Simulation summary

4H-silicon carbide in P63mc, substitutional Mg impurity at the Si site adjacent to a substitutional Sc impurity at the Si site, 4H polytype, charge +1, spin 2, on the hexagonal site of Si and the quasi-cubic site of Si, about Cs symmetry, nucleus: Sc with 5 C at 2.09 to 2.87 Å, part of the defect, 2.16 Å from the atom with the most spin by HSE (remark: transition-metal guests' couplings missed their lab check; the ground state is unsure) → isotropic ⁴⁵Sc hyperfine coupling a 25.0 MHz, axial ⁴⁵Sc hyperfine coupling b (A∥ = a + 2b) 7.77 MHz
aluminum nitride (AlN), substitutional O impurity at the N site adjacent to a substitutional Sc impurity at the Al site, charge 0, spin 1/2, about C1 symmetry, nucleus: Sc with 3 N at 2.02 to 2.13 Å and 1 O at 2.14 Å, part of the defect and with the most spin by HSE (remark: transition-metal guests' couplings missed their lab check; the orbital term is left out, and may be large) → isotropic ⁴⁵Sc hyperfine coupling a 95.6 MHz, axial ⁴⁵Sc hyperfine coupling b (A∥ = a + 2b) 36.7 MHz